Simulation summary

At the LDA level, a neutral Te vacancy (V_Te) (3-fold site) in ordered Sb2S1.5Te1.5 (P-1) (pure-element reservoirs, 30-atom supercell) shows a formation energy of 1.33 eV.

According to PBEsol, the (10-11) surface of CaCd2Sb2 (P-3m1) (7.1 Å film) has a surface energy of 0.56 J/m².

At the PBE level, SnGeSi4 (C2221) (remark: doubtful: it includes the strain energy of another functional's geometry) shows a formation energy of 0.09 eV per atom.

At the HSE06 level, the (001) surface of α-MgH2 (P42/mnm) (13.5 Å film) shows an ionization potential of 6.08 eV.

At the PBE level, AlCuCo (F-43m) shows a net magnetic moment of 0.22 μB per atom.

At the PBE level, Al substituting for Ga (Al_Ga) (3-fold site) in Ga5CoLu (P4/mmm) (sublattice concentration 1/20) shows a density of states within about 0.4 eV of the Fermi level of 0.333 states/eV per atom.

At the PBE level, Hf substituting for La in α-ThSi2-type LaSi2 (I41/amd) (1 in 10) shows a substitution energy of 2.20 eV.

At the MACE-MPA-0 (machine-learned potential) level, AlGaAsSb (P3m1) shows a formation energy of -0.28 eV per atom.